Computed values

KSn2Br5 (I4/mcm) was studied in HSE06, where its calculated least direct gap equals 3.15 eV.
Within HSE06, HgP₂ (Pna2₁) is found to have a calculated least direct gap of 2.05 eV.
Within HSE06, LiAg3Si2O6 (Pca21) is found to have a calculated least direct gap of 2.35 eV.
Within HSE06, SnSm₃LiS₇ (P6₃) (remark: 4f levels left out) is found to have a calculated least direct gap of 3.08 eV.